compound, system, method, remark, segregation energy from its most stable site in bulk Mo (negative if bound) [eV]
"interstitial-C-containing asymmetric Σ27 GB in bcc Mo, planes (1 -4 1)/(-11 -4 5), misorientation angle 35.4°", "MLFF-screened site, rank 64 out of 67 counting from the most stable, areal solute concentration 0.79 atoms/nm²", r2SCAN meta-GGA, not checked against measurements, -0.27